Simulation summary

Calculations on Au8Sb (I4/mmm) with r2SCAN yield a mean interband ε2 from 800 to 2500 nm of 58. Calculations on Sn2Mg3Ca (C2/m) with r2SCAN yield a mean interband ε2 from 800 to 2500 nm of 20. Calculations on AgPt4 (R-3m) with r2SCAN yield a mean interband ε2 from 800 to 2500 nm of 54. Calculations on Al2AuPd6 (Fmmm) with r2SCAN yield a mean interband ε2 from 800 to 2500 nm of 27. With r2SCAN, we obtain for Sc4RuPd2Sn (R-3m) a mean interband ε2 from 800 to 2500 nm of 39. With r2SCAN+rVV10, we obtain for LaYGeS (R3m) a mean interband ε2 from 800 to 2500 nm of 15. Calculations on Sn2Al4La3 (P-62m) with r2SCAN yield a mean interband ε2 from 800 to 2500 nm of 41. With r2SCAN, we obtain for PtIr2 (I4/mmm) a mean interband ε2 from 800 to 2500 nm of 86. With r2SCAN, we obtain for GaAg3Pd4 (I4/mmm) a mean interband ε2 from 800 to 2500 nm of 32. With r2SCAN, we obtain for HfTiInC (P63mc) a mean interband ε2 from 800 to 2500 nm of 23. Calculations on CuPt3La2Sb4 (P-4m2) with r2SCAN yield a mean interband ε2 from 800 to 2500 nm of 33. Calculations on Ti2Ir (Cmcm) with r2SCAN yield a mean interband ε2 from 800 to 2500 nm of 40.